| compound | space group | method | theoretical smallest direct gap [eV] |
|---|---|---|---|
| Hg3ZnSeTe3 | Cm, No. 8 | HSE | 0.208 |